DFT results

r²SCAN+U+rVV10 run on Ba₄Fe₆O₁₂Te (space group No. 217) finished: incompressibility = 67 GPa
DFT (r2SCAN) run on Ti5PtB8 (space group P-6m2) finished: incompressibility = 242 GPa
r²SCAN+U run on Ca₃MoO₆ (calcium molybdenum oxide) (space group No. 167) finished: incompressibility = 99 GPa
DFT (r2SCAN) run on Ca3GaO (space group Pm-3m) finished: incompressibility = 56 GPa
DFT (r2SCAN) run on BaSr₂(O₂)₃ (space group No. 12) finished: incompressibility = 79 GPa
DFT (LDA) run on Zr₄MoGe₃ (zirconium molybdenum germanide) (space group No. 140) finished: incompressibility = 160 GPa
DFT (r2SCAN) run on Li2ZnSnS4 (space group Pc) finished: incompressibility = 42 GPa
DFT (r2SCAN) run on La₆Nd₂O₁₀NF (space group No. 10) finished: incompressibility = 119 GPa